The Ge_As defect in In3AsS3 (space group #1) (substituted fraction x = 1/4) was studied in r2SCAN, where its unit-cell parameter a equals 4.013 Å, its lattice parameter b equals 7.227 Å, its c lattice constant equals 7.221 Å, its average of the 4 shortest interatomic distances from the doping site equals 2.597 Å and its per-atom volume change ΔV/V_0 equals 0.571 %. Sb substituting for P (8-fold site) in Sr2HgP2 (space group Cmc21) (1 in 12) was studied in OFR2 (remark: doubtful: it includes the strain energy of another functional's geometry), where its ΔE_sub equals 0.30 eV. Within LDA, OsInO4 (space group P21/c) is found to have a near-Fermi-level density of states (DOS, window half-width ≈ 0.4 eV) of 0.631 states/eV per atom and a largest on-site spin moment of 0.001 Bohr magnetons. The (10-10) facet of zirconium palladium telluride (Zr6PdTe2) (space group #189) (slab thickness = 6.7 Å) was studied in PBEsol, where its E_vac − E_F equals 3.70 eV. Within r2SCAN, lithium manganese fluoride (Li2MnF5) (space group #2) is found to have a calculated largest E_g near the Fermi energy of 1.733 eV and a calculated HOMO-LUMO gap of 1.733 eV. MgY2Zn3Cd (space group Cm) was studied in PBEsol, where its near-Fermi-level density of states (DOS, window half-width ≈ 0.4 eV) equals 0.608 states/eV per atom, its G_H equals 33.43 GPa, its Young's modulus (Voigt–Reuss–Hill average) equals 86.17 GPa, its Γ-point frequency of the computational cell's topmost phonon branch equals 285.1 cm-1, its formation energy referenced to the C2/m phases of MgY2Zn4 and MgY2Cd4 equals 22.70 meV atom⁻¹ and its ν_H equals 0.289. Within HSE06, L12 Fe3Pt (space group Pm-3m) (remark: doubtful: the run may have ended in a false, metastable or unconverged electronic or spin state) is found to have a near-Fermi-level density of states (DOS, window half-width ≈ 0.4 eV) of 0.637 states/eV per atom, a spin polarization near E_F of -71.74 % and a largest on-site spin moment of 3.314 Bohr magnetons. In the lab, it shows an ordered moment of 2.7 μB (ordered fcc, for Fe). Within r2SCAN+rVV10, the Vac_Nb[0] defect (site 2 of 2) in Nb2WCo9 intermetallic (space group #160) (36-atom cell, chemical potentials of the pure elements) (remark: doubtful: it includes the strain energy of another functional's geometry) is found to have a defect formation enthalpy ΔH_f of 2.47 eV.